Simulation summary

Au3Ru (Cmmm, No. 65) by GGA-PBEsol → formation energy 0.32 eV/atom
SnRb2H6 (P-3m1, No. 164), on the lattice of K2SnH6 by MACE-MPA-0 (machine-learned potential) (remark: without LO-TO splitting) → ω_max(Γ) 1521 cm⁻¹
Al3RuMo2 (P63/mmc, No. 194) by MACE-MPA-0 (machine-learned potential) → Hill shear modulus 79.43 GPa, Young's modulus (Voigt–Reuss–Hill average) 207.9 GPa, elastic modulus C11 264.1 GPa, elastic modulus C12 106.6 GPa, elastic modulus C13 141.5 GPa, elastic modulus C33 353.7 GPa
Sc3C2 (R-3c) by PET-OMat-S (machine-learned potential) → formation energy -0.48 eV/atom
LiLaAg2 (R-3m) by mBEEF → average volume per atom 23.2 Å³/atom
WNbSe3Te (P3m1, No. 156) by rVV10 → elastic modulus C33 56.01 GPa, elastic modulus C44 10.07 GPa, Poisson's ratio (Voigt–Reuss–Hill average) 0.281
ZnRb2H4 (I4/mmm, No. 139) by r²SCAN → lowest zone-centre optic mode frequency (negative when imaginary) -301.1 cm⁻¹
GaAlAsBi (Pmc21, No. 26), on the lattice of GaAlAsSb by r²SCAN → mean NN distance 2.501 Å, mean Bi-site bond distance (CN = 4) 2.674 Å
ordered Mg0.75Zn0.25O (Pmm2, No. 25), -1.5% biaxial strain in the (001) plane by mTASK → calculated minimum vertical band gap 5.091 eV
ZrTa2Mg (P4mm, No. 99) by PET-MAD-S 1.6 (machine-learned potential) (remark: doubtful: the cell is unstable against strain in DFT) → elastic modulus C11 157.9 GPa, elastic modulus C12 26.19 GPa, elastic modulus C13 84.71 GPa, elastic modulus C33 150.2 GPa, elastic modulus C44 39.36 GPa
ZnSiN2 (I-42d), +3% biaxial strain in the (110) plane, other dimensions held by PET-MAD-S 1.6 (machine-learned potential) (remark: without LO-TO splitting) → ω_max(Γ) 828 cm⁻¹
ordered AlP0.5As0.375Sb0.125 (P3m1, No. 156) by GFN1-xTB (tight binding) (remark: without LO-TO splitting) → ω_max(Γ) 464 cm⁻¹
Ta2Ti2VN5 (P-6m2) by r²SCAN → formation energy -1.41 eV/atom
Cd4SnSe2Te3 (R3m, No. 160) by HSE06 → formation energy -0.44 eV/atom
IrLiCs2Cl6 (P-3m1, No. 164) by LDA → calculated minimum vertical band gap 1.863 eV
AgKF2 (P63/mmc, No. 194), +1.5% biaxial strain in the (11-20) plane by r²SCAN+D3(BJ) → strain energy 1.270 meV per atom, mean in-plane stress (negative in compression) 0.859 GPa
MnP-type vanadium monosulfide, +0.5% biaxial strain in the (001) plane by r²SCAN → lowest zone-centre optic mode frequency (negative when imaginary) 108.9 cm⁻¹
zincblende cadmium sulphide, +0.5% biaxial strain in the (110) plane by WC → strain energy 0.285 meV per atom, mean in-plane stress (negative in compression) 0.454 GPa
Ag3InGa2O6 (C2/m) by GGA-PBEsol → average volume per atom 12.7 Å³/atom
Ag5Co (Cmmm, No. 65) by r²SCAN (remark: not the ground state) → formation energy 0.18 eV/atom
Cd2AuAgCs2Se4 (C2/m, No. 12) by DD-r²SCANH → calculated bandgap 3.30 eV
Cs3ClBr2 (P-3m1, No. 164) by r²SCAN → m_e* 0.40 mₑ
LiAg2AsTeSe3 (P1, No. 1) by r²SCAN → highest Gamma-point phonon wavenumber of the calculated cell 363.8 cm⁻¹, ΔE_mix vs. I-4 Ag2LiAsSe4 and I-4 Ag2LiAsTe4 0.002 meV per atom
FeTa5 (P4/mmm, No. 123) by HSEsol → average volume per atom 16.7 Å³/atom
NbTaN (P31m, No. 157) by HSE06 → D(E) averaged from about 0.2 eV below to about 0.2 eV above E_F 0.279 states/eV per atom
Ru2BaC2 (I4/mmm, No. 139) by GGA-PBEsol → elastic modulus C33 141.4 GPa, elastic modulus C44 24.35 GPa, Poisson's ratio (Voigt–Reuss–Hill average) 0.293, longitudinal sound speed in the polycrystalline material 5.012 km/s, polycrystalline shear wave velocity 2.711 km/s, elastic Debye temperature θ_D 357.7 K
Mg3PBr3 (Pm-3m, No. 221) by PET-OMAD-S (machine-learned potential) → Hill shear modulus 35.76 GPa, Young's modulus (Voigt–Reuss–Hill average) 86.94 GPa, elastic modulus C11 103.2 GPa, elastic modulus C12 24.85 GPa, elastic modulus C44 33.65 GPa, Poisson's ratio (Voigt–Reuss–Hill average) 0.216
Sb2S3 (R-3m) by AFQMC → cohesive energy per atom 3.173 eV/atom [observed: Sb2S3 (Pnma): cohesive energy = 3.12 eV per atom (heats of formation)]
ScP2 (P6/mmm) by HSE03 → average volume per atom 16.6 Å³/atom
ordered Ba0.25Sr0.75O (Pm-3m, No. 221), at 8 GPa by HSE06+BSE → 589 nm refractive index with excitonic contributions included 2.023
VScBa2O6 (Fm-3m, No. 225) by MGGAC → m_e* 1.02 mₑ
Hf2MgO5 (Cmcm, No. 63) by GGA-PBEsol (remark: without LO-TO splitting) → ω_max(Γ) 731 cm⁻¹